First-principles data

Compound  Symmetry  Functional  Computed band gap [eV]
Sc6TeS4  C2/m  r2SCAN+rVV10  0.00